Calculated properties

[PBEsol] Co5TaV2 (100) (No. 139), 3.6 Å thick: γ_surf = 2.98 J m-2
[SCAN+rVV10] GeSi10Sn (No. 25), As_Si defect (site 7 of 10), 1 of 20 replaced: theoretical electronic gap between occupied and empty levels = 0.000 eV